FeNbF$_{6}$ (Fm-3m) was studied in MS-B86bl, where its density of states within about 0.4 eV of the Fermi level equals 0.574 states/eV per atom, its spin polarisation near the Fermi level equals -100 % and its largest spin moment on one atom equals 3.762 μB. Within HSE06, CaLa$_{2}$RhS$_{5}$O (P1) is found to have a density of states within about 0.4 eV of the Fermi level of 0.107 states/eV per atom. Within SG4, a neutral H$_\text{i}$ center in ZrNbMoN$_{3}$ (P-3m1) (48 atoms/cell) is found to have a density of states within about 0.4 eV of the Fermi level of 0.382 states/eV per atom. A Cu$_\text{Pd}$ center in Sr$_{2}$PdNiAs$_{4}$ (Pm) (1 in every 4 substituted) was studied in HSE03, where its density of states within about 0.4 eV of the Fermi level equals 0.321 states/eV per atom. Within LDA, a Ge$_\text{In}$ center in Au$_{2}$InAl$_{3}$ (P-4m2) (1 in every 4 substituted) is found to have a density of states within about 0.4 eV of the Fermi level of 0.291 states/eV per atom. A Si$_\text{B}$ center (site 3 of 4) in Al$_{4}$B$_{4}$N$_{7}$P (Pm) (25% Si-doped) was studied in r2SCAN, where its density of states within about 0.4 eV of the Fermi level equals 0.074 states/eV per atom. Within PBEsol, a neutral V$_\text{Cu}$ center (site 3 of 3) in Cu$_{3}$Zn (C2/m) (32 atoms/cell) is found to have a density of states within about 0.4 eV of the Fermi level of 0.279 states/eV per atom. A P$_\text{Se}$ center in Cu$_{3}$AsSe$_{4}$ (P-43m) (25% P-doped) was studied in PBEsol, where its density of states within about 0.4 eV of the Fermi level equals 0.463 states/eV per atom. A neutral H$_\text{i}$ center in CuGa$_{5}$O$_{8}$ (F-43m) (28 atoms/cell) was studied in WC, where its density of states within about 0.4 eV of the Fermi level equals 0.055 states/eV per atom, its net spin moment of the cell equals 0.000 μB and its largest spin moment on one atom equals 0.000 μB. Within optPBE-vdW, MnRhCoSi (F-43m) is found to have a density of states within about 0.4 eV of the Fermi level of 0.392 states/eV per atom, a spin polarisation near the Fermi level of 42.05 % and a largest spin moment on one atom of 3.305 μB. MnCo$_{2}$Al (Fm-3m) was studied in r2SCAN+rVV10, where its density of states within about 0.4 eV of the Fermi level equals 0.733 states/eV per atom, its spin polarisation near the Fermi level equals 27.37 % and its largest spin moment on one atom equals 2.893 μB. Within r2SCAN, Y substituting for Pd (site 1 of 3) in PdSe (P42/m) (1 in 16) is found to have a density of states within about 0.4 eV of the Fermi level of 0.195 states/eV per atom. Within LDA, Ca$_{5}$Ge$_{3}$H (Fmmm) is found to have a density of states within about 0.4 eV of the Fermi level of 0.483 states/eV per atom. A neutral Ni$_\text{Al}$ center (site 1 of 5) in NiAg$_{4}$Al$_{5}$ (Pm) (40 atoms/cell) was studied in r2SCAN, where its density of states within about 0.4 eV of the Fermi level equals 0.289 states/eV per atom. A Cl$_\text{Se}$ center in Y$_{3}$Se$_{2}$ (P-3m1) (1 in every 14 substituted) was studied in r2SCAN, where its density of states within about 0.4 eV of the Fermi level equals 0.666 states/eV per atom. Within PBEsol+SOC, a Si$_\text{Be}$ center in BeCu (Pm-3m) (1 in every 16 substituted) is found to have a density of states within about 0.4 eV of the Fermi level of 0.247 states/eV per atom. A neutral V$_\text{Zr}$ center in Zr$_{2}$AgIn (P4/mmm) (32 atoms/cell) was studied in HSEsol, where its density of states within about 0.4 eV of the Fermi level equals 0.638 states/eV per atom. A Cl$_\text{B}$ center in CrB-type tantalum monoboride (25% Cl-doped) was studied in HSE06, where its density of states within about 0.4 eV of the Fermi level equals 0.261 states/eV per atom. A neutral Bi vacancy (site 2 of 4) in Ca4Ag3Bi8 (P-4m2) (30-atom cell) was studied in r2SCAN, where its density of states within about 0.4 eV of the Fermi level equals 0.429 states/eV per atom. Within LDA, a Te$_\text{Ta}$ center (site 1 of 2) in 4Hb-tantalum(IV) sulfide (25% Te-doped) is found to have a density of states within about 0.4 eV of the Fermi level of 0.487 states/eV per atom. I substituting for Te in Pd2Te3 (R-3c) (1 in 18) was studied in MS-PBEl, where its density of states within about 0.4 eV of the Fermi level equals 0.511 states/eV per atom. Within SG4, a neutral C$_\text{i}$ center in TiNbGaC (P-6m2) (32 atoms/cell) is found to have a density of states within about 0.4 eV of the Fermi level of 0.341 states/eV per atom. Within r2SCAN, a neutral V$_\text{Nb}$ center in TiNb$_{2}$Al$_{9}$ (Fmmm) (36 atoms/cell) is found to have a density of states within about 0.4 eV of the Fermi level of 0.302 states/eV per atom. Within r2SCAN+SOC, a Ge$_\text{Si}$ center (7-fold site) in Pd$_{2}$AuSi$_{4}$ (R-3m) (1 in every 28 substituted) is found to have a density of states within about 0.4 eV of the Fermi level of 0.290 states/eV per atom. Within HSE06, a Hf$_\text{Zr}$ center in ZrTiN (Pmmn) (25% Hf-doped) is found to have a density of states within about 0.4 eV of the Fermi level of 0.498 states/eV per atom. Within r2SCAN, a neutral V$_\text{Hf}$ center (site 1 of 2) in Hf$_{2}$TiMo$_{3}$N$_{6}$ (P1) (36 atoms/cell) is found to have a density of states within about 0.4 eV of the Fermi level of 0.318 states/eV per atom. Within rVV10, a neutral V$_\text{S}$ center in TiPt$_{2}$S$_{2}$Se$_{4}$ (P-3m1) (36 atoms/cell) is found to have a density of states within about 0.4 eV of the Fermi level of 0.403 states/eV per atom. Within rMGGAC, V$_{2}$MnCo$_{9}$ (P4/mmm) (remark: doubtful) is found to have a density of states within about 0.4 eV of the Fermi level of 0.870 states/eV per atom, a spin polarisation near the Fermi level of -1.27 % and a largest spin moment on one atom of 3.181 μB. TaNi5PdAl (P4/mmm) was studied in r2SCAN, where its density of states within about 0.4 eV of the Fermi level equals 0.383 states/eV per atom and its energy of mixing from TaPd6Al and TaNi6Al in the P4/mmm structure equals 62.44 meV/atom. An I$_\text{Se}$ center in NbMoS$_{3}$Se (P1) (1 in every 6 substituted) was studied in r2SCAN+D3(BJ), where its density of states within about 0.4 eV of the Fermi level equals 0.459 states/eV per atom. Zr substituting for Ca in CaCo4P2 (P42/mnm) (1 in 4) was studied in HISS (remark: doubtful: this method may have relaxed the cell to another structure than the given one), where its density of states within about 0.4 eV of the Fermi level equals 0.324 states/eV per atom. A neutral Ti$_\text{Nb}$ center in TiNb$_{4}$C$_{4}$ (I4/m) (36 atoms/cell) was studied in PBEsol, where its density of states within about 0.4 eV of the Fermi level equals 0.418 states/eV per atom.